* beta-Si3N4 (P63/m), Ti on Si's site next to a vacancy of N, charge -2, spin 1/2, on the N site with 3 Si at a mean 1.74 Å, about Cs symmetry: PBEsol on HSE06 geometries sum of N atomic spin populations 0.12 electrons, sum of Si atomic spin populations 0.15 electrons, sum of Ti atomic spin populations 0.72 electrons